DFT results

LaRhGa11 in C2/m, #12
functional: r2SCAN
hyperbolic spectral bandwidth Δ(ħω): 0.00 eV
average interband contribution to Im(ε) in the 800–2500 nm range: 86

MgIn2Ge in P4/mmm, #123
functional: r2SCAN
imaginary part of the interband dielectric function at 3 eV: 9.3
imaginary part of the interband dielectric function at 5 eV: 2.0

Ca2MgAg3 in P63/mmc, #194
functional: r2SCAN
unsigned quadrupole coupling constant (QCC) of Mg: 1.89 MHz
highest-frequency Mg NQR line: 0.566 MHz
Ag-site Vzz: 4.94 ×10²¹ V/m²
EFG asymmetry (Ag): 0.91

HfCu7Al5 in Imm2
functional: r2SCAN
density of states at the Fermi level with spin-orbit coupling: 0.26 per eV per atom
cohesive energy including spin-orbit coupling: 4.24 eV/atom

Co2Rh in C2/m, #12
functional: r2SCAN
second-order elastic constant C11: 318 GPa
second-order elastic constant C12: 137 GPa
second-order elastic constant C13: 176 GPa
second-order elastic constant C22: 258 GPa
second-order elastic constant C23: 200 GPa
second-order elastic constant C33: 330 GPa

V5Cr4Co in P4/mmm, #123
functional: r2SCAN
plasma frequency: 4.58 eV
root-mean-square Fermi velocity: 3.52 ×10⁵ m/s
λ × ρ0: 9.30 ×10⁻¹⁶ Ω m²
minimum plasma frequency: 3.56 eV
maximum Drude plasma frequency: 5.02 eV
product of resistivity and electron mean free path along the most favourable axis: 7.66 ×10⁻¹⁶ Ω m²

LaAu3Ga4 in P4/mmm, #123
functional: r2SCAN
real relative permittivity (n² − k²) at 633 nm: -1.2
imaginary part of the dielectric function at 633 nm: 20

Cu2CdSiSe2S2 in C2
functional: r2SCAN
electron DOS mass mde: 0.17 m₀
CB effective density of states at 300 K: 1.7e+18 cm^-3
energy separation to the next conduction band: 0.92 eV
mh*: 0.99 m₀
effective hole mass for density of states calculations: 1.7 m₀
effective density of states at the valence band edge at 300 K: 5.4e+19 cm^-3

V2N in Pbcn
functional: r2SCAN
imaginary part of the interband dielectric function at 0.5 eV: 66
imaginary part of the interband dielectric function at 0.75 eV: 49
imaginary part of the interband dielectric function at 1 eV: 43
imaginary part of the interband dielectric function at 1.25 eV: 35
imaginary part of the interband dielectric function at 1.5 eV: 33
imaginary part of the interband dielectric function at 2 eV: 28

RbCuZnSe2 in Cmme, #67
functional: r2SCAN+rVV10
electron DOS mass mde: 0.30 m₀
CB effective density of states at 300 K: 4.2e+18 cm^-3
energy separation to the next conduction band: 0.21 eV
mh*: 1.5 m₀
effective hole mass for density of states calculations: 2.8 m₀
effective density of states at the valence band edge at 300 K: 1.2e+20 cm^-3

SrAg2MnBr8 in P2/m
functional: r2SCAN+U+rVV10
resistivity–mean free path product along the worst axis: 254 ×10⁻¹⁶ Ω m²
spin polarization P of the electric current: 99 %

Nb2NiSe4S2 in C2/m, #12
functional: r2SCAN+rVV10
unscreened free-electron (Drude) plasma energy: 2.03 eV
minimum unscreened ħω_p over polarizations: 0.33 eV
lowest plasmon energy: 20.79 eV
solar absorptance of an opaque sample: 63 %
light transmittance τv of a 10 nm layer: 38 %
hyperbolic spectral bandwidth Δ(ħω): 0.44 eV